First-principles data

MoWTa(1 0 0) slab (space group I4mm, #107), 12.7 Å thick film by HSE -> vacuum work function 4.19 eV
Co5FeMn6(0 0 1) slab (space group Immm, #71), 17.8 Å thick film by r²SCAN (remark: doubtful) -> vacuum work function 4.51 eV
CuAgYLa(1 1 0) slab (space group P4mm, #99), 7.5 Å thick film by HISS -> vacuum work function 3.07 eV
CoFe2Mn2(10-11) slab (space group R-3m, #166), 6.3 Å thick film by GGA-PBEsol (remark: doubtful) -> vacuum work function 4.48 eV
Sn2NbS4Se2 (space group C2/m, #12), atomically thin sheet, 2L by rVV10 -> vacuum work function 5.76 eV
Cu2NiCo2(10-11) slab (space group R-3m, #166), 8.5 Å thick film by vdW-DF2 -> vacuum work function 4.45 eV
NiIr4W5(1 0 1) slab (space group P4/mmm, #123), 10.8 Å thick film by HSE -> vacuum work function 4.46 eV
V5Cr3 (space group P4/mmm), (110) surface, 8.2 Å film by HSE12s -> vacuum work function 4.86 eV
Sn2HgBi2 (space group P-1), (001) surface, 11.5 Å film by optB86b-vdW -> vacuum work function 4.23 eV
VZrHfS6 (space group R3, #146), atomically thin sheet, 2L by rVV10 -> vacuum work function 6.05 eV
Ag2H2F5(0 1 0) slab (space group Immm, #71), 9.6 Å thick film by HSE03 (remark: doubtful) -> vacuum work function 7.88 eV
PtCuSb(1 1 0) slab (space group F-43m, #216), 6.4 Å thick film by GGA-PBEsol (remark: doubtful) -> vacuum work function 4.74 eV
WTi3(0 0 1) slab (space group Cmcm, #63), 8.8 Å thick film by r²SCAN+SOC -> vacuum work function 4.32 eV
MoNb4, thin film exposing the (110) face, parent-cubic {310} orientation, thickness of about 10 Å, with replacement of the outermost niobium by tantalum by HSE -> vacuum work function 3.83 eV
SnZnIrSr(11-20) slab (space group R3m, #160), 8.8 Å thick film by r²SCAN -> vacuum work function 3.76 eV
Al3PtY3Si2(10-10) slab (space group P-62m, #189), 11.8 Å thick film by GGA-PBEsol -> vacuum work function 3.01 eV
Al3NiRh2Zr2Hf(0 1 0) slab (space group Amm2, #38), 18.2 Å thick film by r²SCAN+rVV10 -> vacuum work function 3.84 eV
Al2IrTi, thin film exposing the (100) face, ~8 Å thick by GGA-PBEsol -> vacuum work function 4.35 eV
Sn2ZnNi4Y(11-20) slab (space group R-3m, #166), 8.4 Å thick film by r²SCAN+rVV10 -> vacuum work function 4.42 eV
SnPb4SSe4(0 1 0) slab (space group C2/m, #12), 6.4 Å thick film by HISS -> vacuum work function 3.92 eV
MnBaPF(1 0 0) slab (space group P4/nmm, #129), 7.9 Å thick film by HSE -> vacuum work function 2.69 eV
RhScAs(0 0 1) slab (space group Pnma, #62), 3.7 Å thick film by SG4 -> vacuum work function 3.03 eV
Mn2HfP2, thin film exposing the (100) face, roughly 8 angstroms thick, using the ordered phase's crystallographic axes, outermost manganese atoms replaced by rhenium by GGA-PBEsol -> vacuum work function 4.68 eV
Zr4HfC4N(1 1 0) slab (space group I4/mmm, #139), 9.3 Å thick film by HSE -> vacuum work function 3.51 eV
La3B2N4(1 0 0) slab (space group Immm, #71), 7.2 Å thick film by r²SCAN -> vacuum work function 2.82 eV
IrInO4 (space group P2/c), (001) surface, 5.3 Å film by r²SCAN -> vacuum work function 5.92 eV
RuPt5 (space group P4/mmm), (110) surface, 7.7 Å film by r²SCAN -> vacuum work function 5.58 eV
ZnPt5Mn2(1 0 0) slab (space group Pbam, #55), 13.6 Å thick film by HSE -> vacuum work function 4.49 eV
Sc2SeS(11-20) slab (space group R3m, #160), 7.3 Å thick film by GGA-PBEsol -> vacuum work function 3.32 eV
Au3Pt(1 1 0) slab (space group P4/mmm, #123), 6.1 Å thick film by GGA-PBEsol -> vacuum work function 5.49 eV
RhMgSi2(0 1 0) slab (space group Cmcm, #63), 4.5 Å thick film by r²SCAN -> vacuum work function 4.33 eV
Sr2N2Cl (space group C2/c), (010) surface, 6.1 Å film by r²SCAN+SOC -> vacuum work function 1.54 eV